When GaS (space group R-3m) (at 2 GPa) is calculated with HSE06+D3, the relative volume change is -6.616 %.
When Ti8Co7Ir (space group I4/mmm) (at 4 GPa) is calculated with r²SCAN, the relative volume change is -2.208 %.
We ran rVV10 on Sr3In2O4Te2 (space group R-3m) (at 6 GPa) and found that its relative volume change is -8.566 %.
We ran r²SCAN on In6N4PAs (space group No. 156) (under an applied pressure of 2 GPa) and found that its relative volume change is -1.938 %.
We ran HSE on ScInS2 (space group No. 160) (under an applied pressure of 3 GPa) and found that its relative volume change is -5.262 %.
When Ti3GaN2 (space group No. 194) (under an applied pressure of 2.5 GPa) is calculated with r²SCAN, the relative volume change is -1.244 %.
When C20H8S2 (space group No. 14) (under an applied pressure of 4.5 GPa) is calculated with r2SCAN+D3(BJ), the relative volume change is -15.95 %.
We ran HSE06+D3 on ordered GaSe0.625S0.375 (space group No. 156) (under an applied pressure of 1 GPa) and found that its relative volume change is -4.358 %.